DFT results

crystal & space group & case & theory & work function [eV] \\
\hline
hexagonal BaSi$_2$(11-20) surface & No. 191 & 4.1 Å thick film & PBEsol & 3.29 \\